First-principles data

3R-WS$_{2}$, (0001)-plane biaxial strain: -3% / MS2 / calculated direct gap E$_{g}$,dir: 2.362 eV; vs observed: unstrained WS2 (3R, R3m): smallest direct gap 2.06 eV (77 K, A exciton transition energy, exciton binding not added)
BaTi$_{2}$SnS$_{6}$ [P4/mmm], at 1 gigapascals / r2SCAN (remark: doubtful) / DOS within ~0.2 eV of E$_{F}$: 0.187 states/eV per atom